Simulation summary

Within RPBE on r2SCAN geometries, one impact of a neutral 5 eV F atom on pristine Mo(110) (incident along the normal, on a line that passes 0.87 Å from Mo at the top and 0.84 Å from Mo 2.1 Å below the top, slab at 0 K, at the moment of the greatest force on the projectile) (remark: not checked against measurements; one trajectory, not a mean) is found to have an E_pot relative to the resting slab plus the isolated projectile of 2.32 eV.